When the band of the O-H stretch of hydrogen-bonded OH bonded to Si (2 modes per cell) at the reacting site before the step O-H* + O-MoOCl3* → (O)2MoOCl2* + HCl (earlier: MoOCl4 binds at O-H and loses Cl as HCl) on amorphous SiO2 with 4.1 OH per nm² (1.5 nm² cell) is calculated with GGA-PBEsol (remark: one small patch, and a learned potential made the glass), the mean length of the stretching bonds is 0.987 Å.
We ran rev-vdW-DF2 on the band of the antisymmetric Hf-O stretch of O bonded to two Hf (one mode per cell) at the reacting site before the step O-HfCl3* + H2O → O-HfCl2(OH)* + HCl (earlier: HfCl4 binds at O-H and loses Cl as HCl) on HfO₂ (amorphous, surface OH: 6.7 nm⁻²) (1.2 nm² cell) (remark: one small patch, and a learned potential made the glass) and found that its mean length of the stretching bonds is 1.914 Å.
We ran GGA-PBEsol on the band of the N-C stretch of CH2 bonded to C and N (mixed with the C-C stretch of CH3 bonded to C; the lower in wavenumber of 2 such; one mode per cell) at the reacting site after the step Ge-H* + Hf(NEtMe)4 → Ge-NEtMe* + HfH(NEtMe)3 on H-passivated Ge(100)-2×1 surface made up of H–Ge–Ge–H dimers (1.3 nm² cell) (remark: the product may have lower forms) and found that its mean length of the stretching bonds is 1.455 Å.
We ran GGA-PBEsol on the band of the antisymmetric Mo-O stretch of O bonded to Mo (one mode per cell) at the reacting site after the step O-H* + MoO2Cl2 → O-MoO2Cl* + HCl on InGaZnO₄ (amorphous, surface OH: 6.9 nm⁻²) (1.2 nm² cell) (remark: one small patch, and a learned potential made the glass; the product may have lower forms) and found that its mean length of the stretching bonds is 1.714 Å.
When the band of the symmetric Mo-F stretch of F bonded to Mo (one mode per cell) at the reacting site after the step O-H* + O-MoF5* → (O)2MoF4* + HF (earlier: MoF6 binds at O-H and loses F as HF) on hydroxylated α-Al₂O₃(0001) surface with 15.3 bridging OH groups per nm² (1.4 nm² cell) is calculated with r2SCAN+rVV10 (remark: the product may have lower forms), the mean length of the stretching bonds is 1.885 Å and the Cartesian force constant between the bond's two atoms (along the bond) is 18.3 eV/Å².
We ran GGA-PBEsol on the band of the Si-Cl stretch of Cl bonded to Si (one mode per cell) on Cl-terminated Si(111) (one Cl per surface Si atom) (1.2 nm² cell) and found that its mean length of the stretching bonds is 2.065 Å.
When the band of the antisymmetric Si-N stretch of NH bonded to two Si (one mode per cell) at the reacting site before the step N-H* + Si(nPr)Cl3 → N-Si(nPr)Cl2* + HCl on (0001)-oriented β-Si₃N₄ with 6.0 NH₂ and 6.0 NH surface species per nm² (1.5 nm² cell) is calculated with GGA-PBEsol, the mean length of the stretching bonds is 1.718 Å.
We ran rev-vdW-DF2 on the band of the C-H stretch of CH bonded to two C and Pt (2 modes per cell) at the reacting site after the step Pt(MeCp)Me3 → C9H15Pt* + H* (Pt(MeCp)Me3 dissociates at a C-H bond of the ring's methyl) on clean Ir(111) surface (1.0 nm² cell) (remark: the product may have lower forms) and found that its mean length of the stretching bonds is 1.090 Å.
We ran r2SCAN+rVV10 on the band of the symmetric C-H stretch of CH3 bonded to three Ru (one mode per cell) at the reacting site after the step NMe2* → NMe* + CH3* (earlier: NMe2 is adsorbed alone) on clean Ru(0001) surface (1.0 nm² cell) (remark: the product may have lower forms) and found that its mean length of the stretching bonds is 1.116 Å and its Cartesian force constant between the bond's two atoms (along the bond) is 24.8 eV/Å².
When the band of the antisymmetric N-C stretch of CH3 bonded to N (the highest in wavenumber of 3 such; one mode per cell) at the reacting site after the step Hf(NMe2)4 → Hf(NMe2)3* + NMe2* on bare AlN(10-10) (0.9 nm² cell) is calculated with GGA-PBEsol (remark: the product may have lower forms), the mean length of the stretching bonds is 1.439 Å.
We ran rev-vdW-DF2 on the band of the W-C stretch of C bonded to O and W (mixed with the skeletal bend at C bonded to O and W; 2 modes per cell) at the reacting site after the step W(CO)6 → W(CO)5* + CO* on clean Mo(110) surface (1.1 nm² cell) (remark: the product may have lower forms) and found that its mean length of the stretching bonds is 2.044 Å.
We ran rev-vdW-DF2 on the band of the symmetric C-H stretch of CH3 bonded to N (6 modes per cell) at the reacting site after the step C-H* + Hf(NMe2)4 → C-Hf(NMe2)3* + HNMe2 on diamond(111) with 1 ML of H (one on each surface C atom) (0.9 nm² cell) (remark: the product may have lower forms) and found that its mean length of the stretching bonds is 1.111 Å.